InGaTe₃ in P2₁/c, Si_Ga center, 1 in every 8 substituted; r²SCAN; lattice constant a: 7.547 Å; lattice constant b: 8.170 Å; lattice constant c: 13.42 Å; mean distance from the doped site to its 4 nearest neighbours: 2.550 Å; change in volume per atom: -0.577 %
Sn₂WMo₂S₁₀ in Cm, isolated sheet, 2 monolayers; rVV10; ionization energy: 6.09 eV